Simulation summary

amorphous Si19.4Al13.6Y5.8O47.7N13.5 by DFT (r2SCAN) (remark: a learned potential made the glass) => low-frequency dielectric constant 8.99
amorphous germanium-antimony-selenium-sulfur (5 at.% Ge, 34 at.% Sb, 56 at.% Se and 5 at.% S) by DFT (r2SCAN) (remark: a learned potential made the glass) => low-frequency dielectric constant 22.2
amorphous Si56Al22Zr22 oxynitride with 22% N by DFT (r2SCAN) (remark: a learned potential made the glass) => low-frequency dielectric constant 8.81
amorphous Sb20Ge18Se62 by DFT (r2SCAN) (remark: a learned potential made the glass) => low-frequency dielectric constant 16.1
amorphous La20.6Sc20.6O52.9N5.9 by DFT (r2SCAN) (remark: a learned potential made the glass) => low-frequency dielectric constant 26.5
amorphous germanium-arsenic-tellurium (11 at.% Ge, 50 at.% As and 39 at.% Te) by DFT (r2SCAN) (remark: a learned potential made the glass) => low-frequency dielectric constant 18.8
amorphous Si37.2O39.6N23.2 by DFT (r2SCAN) (remark: a learned potential made the glass) => low-frequency dielectric constant 5.67
amorphous Si20.9K12.6B5.9Na2.5O58.2 by DFT (r2SCAN) (remark: a learned potential made the glass) => low-frequency dielectric constant 5.36
amorphous Ti17.5La10.5Hf7O64.9 by DFT (r2SCAN) (remark: a learned potential made the glass) => low-frequency dielectric constant 26.7
amorphous Sb28Ge12Se60 by DFT (r2SCAN) (remark: a learned potential made the glass) => low-frequency dielectric constant 20.0
amorphous C65B18N17 at 3.217 g/cm³ by DFT (r2SCAN) (remark: a learned potential made the glass) => low-frequency dielectric constant 10.5
amorphous Ta9.4Nb9.1Ti8.5Hf3.3O69.7 by DFT (r2SCAN) (remark: a learned potential made the glass) => low-frequency dielectric constant 21.3
amorphous Si60Al40 oxynitride with 5% N by DFT (r2SCAN) (remark: a learned potential made the glass) => low-frequency dielectric constant 5.53
amorphous Ti85Zr15 oxide by DFT (r2SCAN) (remark: a learned potential made the glass) => low-frequency dielectric constant 30.5
amorphous Sb25Ge15Se60 by DFT (r2SCAN) (remark: a learned potential made the glass) => low-frequency dielectric constant 18.6
amorphous Ta16.2Nb8.8Ba6.2O68.8 by DFT (r2SCAN) (remark: a learned potential made the glass) => low-frequency dielectric constant 18.1
amorphous Ge20Sb7S50Te23 by DFT (r2SCAN) (remark: a learned potential made the glass) => low-frequency dielectric constant 11.7
amorphous Zr50Ti43Ba7 oxide by DFT (r2SCAN) (remark: a learned potential made the glass) => low-frequency dielectric constant 26.1
amorphous antimony-tellurium-sulfur (40 at.% Sb, 22 at.% Te and 38 at.% S) by DFT (r2SCAN) (remark: a learned potential made the glass) => low-frequency dielectric constant 34.5
amorphous Hf50Lu39Si11 oxide by DFT (r2SCAN) (remark: a learned potential made the glass) => low-frequency dielectric constant 15.9
amorphous Si32.4B8.6O21.2N37.7 by DFT (r2SCAN) (remark: a learned potential made the glass) => low-frequency dielectric constant 6.66
amorphous germanium-tellurium-sulfur (24 at.% Ge, 44 at.% Te and 32 at.% S) by DFT (r2SCAN) (remark: a learned potential made the glass) => low-frequency dielectric constant 13.8
amorphous Si21.4Y14.3O64.3 by DFT (r2SCAN) (remark: a learned potential made the glass) => low-frequency dielectric constant 9.67
amorphous Ga51Ge29W20 oxide by DFT (r2SCAN) (remark: a learned potential made the glass) => low-frequency dielectric constant 9.06
amorphous Si69Al31 oxynitride with 65% N by DFT (r2SCAN) (remark: a learned potential made the glass) => low-frequency dielectric constant 8.29
amorphous Ga95W5 oxide by DFT (r2SCAN) (remark: a learned potential made the glass) => low-frequency dielectric constant 11.2
amorphous antimony-selenium-sulfur (31 at.% Sb, 26 at.% Se and 43 at.% S) by DFT (r2SCAN) (remark: a learned potential made the glass) => low-frequency dielectric constant 19.2
amorphous indium-germanium-arsenic-tellurium (20 at.% In, 15 at.% Ge, 12 at.% As and 53 at.% Te) by DFT (r2SCAN) (remark: a learned potential made the glass) => low-frequency dielectric constant 22.6
amorphous Si28.2Ca12.3Al3.5O20.2N35.8 by DFT (r2SCAN) (remark: a learned potential made the glass) => low-frequency dielectric constant 10.5
amorphous germanium-antimony-tellurium-selenium (10 at.% Ge, 35 at.% Sb, 22 at.% Te and 33 at.% Se) by DFT (r2SCAN) (remark: a learned potential made the glass) => low-frequency dielectric constant 30.9
amorphous Zr23.6La14.4O48.3N13.6 by DFT (r2SCAN) (remark: a learned potential made the glass) => low-frequency dielectric constant 27.5
amorphous Si21.1K12.2B7.3O59.3 by DFT (r2SCAN) (remark: a learned potential made the glass) => low-frequency dielectric constant 5.93